DFT results

According to LAK on r2SCAN geometries, an In atom (bonded to 6 O; 2.88 Å from the defect) at interstitial H (charge -1; as a hydroxyl; nearest metals In at 2.6 Å, In at 2.7 Å, In at 2.7 Å, In at 2.8 Å and In at 2.9 Å) in In₂O₃ (amorphous) (remark: such values missed their lab check, which had only other elements; a learned potential made the glass; it may ionize in a larger cell; metals trap two of the electrons, and in HSE06 such forms are almost never as stable as charge +1; includes a lasting rearrangement of the glass) has a ¹¹⁵In quadrupole coupling C_Q (eQV_zz/h) of -179 MHz.
According to r2SCAN, an In atom (bonded to 5 O; 2.78 Å from the defect) at an O vacancy holding one H (charge -1; as H on metal; the missing O was bonded to 1 In and 2 Ga; nearest metals Ga at 1.5 Å, In at 1.6 Å, Ga at 2.3 Å, Ga at 3.3 Å and In at 3.4 Å) in amorphous In-Ga-O with In:Ga = 1:2 (remark: such values missed their lab check, which had only other elements; a learned potential made the glass; metals trap two of the electrons, and in HSE06 such forms are almost never as stable as charge +1) has a ¹¹⁵In quadrupole coupling C_Q (eQV_zz/h) of -102 MHz and an electric field gradient asymmetry parameter of 0.48.
According to r2SCAN, an In atom (bonded to 4 O; 3.74 Å from the defect) at an O vacancy with one H 2.2 Å away (charge -1; as H on metal; the missing O was bonded to 1 In and 3 Zn; the metals nearest to the vacant site are Zn at 1.5 Å, In at 1.9 Å, Zn at 2.4 Å, Zn at 2.5 Å and Zn at 3.7 Å) in a-InGaZnO (In:Ga:Zn = 2:1:2) (remark: such values missed their lab check, which had only other elements; a learned potential made the glass; metals trap two of the electrons, and in HSE06 such forms are almost never as stable as charge +1) has a ¹¹⁵In quadrupole coupling C_Q (eQV_zz/h) of 265 MHz and an electric field gradient asymmetry parameter of 0.36.
At the LAK on r2SCAN geometries level, an In atom (bonded to 6 O; to 5 O without the defect; 3.72 Å from the defect) at an O vacancy with one H 4.4 Å away (charge +1; as H on metal; the missing O was bonded to 1 In and 2 Ga; the metals nearest to the vacant site are Ga at 2.1 Å, Ga at 2.5 Å, In at 2.7 Å, In at 3.1 Å and Ga at 3.2 Å) in amorphous In-Ga-O with In:Ga = 2:1 (remark: such values missed their lab check, which had only other elements; a learned potential made the glass) shows a ¹¹⁵In quadrupole coupling C_Q (eQV_zz/h) of -190 MHz.
At the r2SCAN level, an In atom (bonded to 6 O; to 5 O without the defect; 3.36 Å from the defect) at an O vacancy with one H 3.7 Å away (charge -1; as H on metal; the missing O was bonded to 1 In and 2 Zn; the metals nearest to the vacant site are Zn at 1.7 Å, In at 1.8 Å, Zn at 1.8 Å, Zn at 3.0 Å and In at 3.4 Å) in amorphous In-Zn oxide (In:Zn = 2:1) (remark: such values missed their lab check, which had only other elements; a learned potential made the glass; it may ionize in a larger cell; metals trap two of the electrons, and in HSE06 such forms are almost never as stable as charge +1) shows a ¹¹⁵In quadrupole coupling C_Q (eQV_zz/h) of -170 MHz and an electric field gradient asymmetry parameter of 0.71.
At the HSE06 on r2SCAN geometries level, an In atom (bonded to 6 O; 3.28 Å from the defect) at interstitial H (charge -1; as a hydroxyl; nearest metals In at 2.6 Å, In at 2.7 Å, In at 2.8 Å, Zn at 3.2 Å and In at 3.2 Å) in a-InGaZnO (In:Ga:Zn = 4:1:1) (remark: such values missed their lab check, which had only other elements; a learned potential made the glass; it may ionize in a larger cell; metals trap two of the electrons, and in HSE06 such forms are almost never as stable as charge +1) shows a ¹¹⁵In quadrupole coupling C_Q (eQV_zz/h) of 144 MHz.
According to HSE06 on r2SCAN geometries, an In atom (bonded to 5 O; 3.29 Å from the defect) at an O vacancy holding one H (charge +1; as H on metal; the missing O was bonded to 1 In and 2 Ga; nearest metals Ga at 1.8 Å, Ga at 2.2 Å, In at 3.3 Å, In at 3.4 Å and Ga at 3.5 Å) in a-InGaZnO (In:Ga:Zn = 1:2:1) (remark: such values missed their lab check, which had only other elements; a learned potential made the glass) has a ¹¹⁵In quadrupole coupling C_Q (eQV_zz/h) of 304 MHz.
At the r2SCAN level, an In atom (bonded to 5 O; 3.02 Å from the defect) at an O vacancy holding one H (charge -1; as H on metal; the missing O was bonded to 3 In; nearest metals In at 1.7 Å, In at 1.8 Å, In at 2.2 Å, Zn at 3.1 Å and In at 3.2 Å) in InGaZnO₄ (amorphous) (remark: such values missed their lab check, which had only other elements; a learned potential made the glass; it may ionize in a larger cell; metals trap two of the electrons, and in HSE06 such forms are almost never as stable as charge +1) shows a ¹¹⁵In quadrupole coupling C_Q (eQV_zz/h) of 313 MHz and an electric field gradient asymmetry parameter of 0.45.